Calculated properties

| formula | symmetry | method | mean distance from Si to its nearest neighbour [Å] | mean distance from Ti to its nearest neighbour [Å] |
|---|---|---|---|---|
| Mg2 O6 Si1 Ti1 | Cm | DFT (PBE) | 1.660 | 1.747 |